First-principles data

Task: estimate the r2SCAN result for Li2Ca4SiTe3 (Pmmn).
Answer: mean atomic volume 27.4 Å3/atom

Task: estimate the r2SCAN result for Na15CuSi16O16N16 (P1).
Answer: mean atomic volume 11.5 Å3/atom

Q: What does r2SCAN give for HfB2O5 (P21/c)?
A: The mean atomic volume is 8.5 Å3/atom.

Q: What does r2SCAN give for LiBe2AlTe4 (Pc)?
A: The mean atomic volume is 26.0 Å3/atom.